Computed values

H2O on fluorinated α-Al2O3(0001), terminal F density 5.1 nm⁻², bridging F density 5.1 nm⁻² (non-dissociative adsorption, θ = 0.73 nm⁻²) was studied in r2SCAN+rVV10 (remark: a bond of the surface opens), where its closest bonding distance of adsorbate O to surface Al equals 1.89 Å, its shortest H-bond distance r(H···F), adsorbate O-H donor equals 1.64 Å and its largest Δr(O–H) upon adsorption equals 0.024 Å. Within RPBE, adsorbed H2O on clean NiAl(110) (non-dissociative adsorption, θ = 1.08 nm⁻²) is found to have a closest bonding distance of adsorbate O to surface Al of 2.17 Å.